Simulation summary

crystal; space group; method; theoretical direct band gap [eV]
Ba₂HfSe₄; I4/mmm, No. 139; HSE06; 1.34